Rb2HfBr4I2 (space group C2/m, #12) / N12 / mean electronic relative permittivity 3.455 / long-wavelength refractive index (mean over directions) 1.859
RbIF2 (space group P6_3/mmc, #194) / DFT (PBEsol) / mean electronic relative permittivity 2.416 / long-wavelength refractive index (mean over directions) 1.554
ordered Rb1.5K1.5TeF (space group Fmmm, #69) / r2SCAN+D3(BJ)-ATM / mean electronic relative permittivity 3.411 / long-wavelength refractive index (mean over directions) 1.847
LiAg3TiSe2S2 (space group Cmm2) / DFT (PBEsol) / mean electronic relative permittivity 6.514 / long-wavelength refractive index (mean over directions) 2.552